Computed values

InPd4Mn3 in I4/mmm, 8 GPa by DFT (LDA) (remark: not the ground state) -> mean density of states in a window of roughly ±0.2 eV centred on E_F 0.595 states/eV per atom, degree of spin polarisation around E_F -48.87 %, highest spin magnetic moment among all atomic sites 3.565 μ_B